Calculations on TiSiO4 [F-43m] with DFT (PBE) yield a Hill shear modulus of 25.74 GPa, a Young's modulus E in the Hill approximation of 71.69 GPa, a C11 of 133.8 GPa, a C12 of 99.84 GPa and a C44 of 34.04 GPa.

Calculations on a two-dimensional crystal of ordered MoS0.5Se1.5 (uniaxial strain ε_xx = +1.6%, x ∥ shortest lattice vector) with DFT (PBEsol) yield an in-plane transverse strain of -0.360 %.